Computed values

c-silicon, nearest-neighbor N$_\text{Si}$–C$_\text{Si}$ pair, charge 0, C3v symmetry, local vibrational mode: the 2nd highest of 2, 2-fold degenerate; RPBE at r2SCAN's lattice; ω$_{harm}$ (64-site cell, 1 k-point): 657 cm⁻¹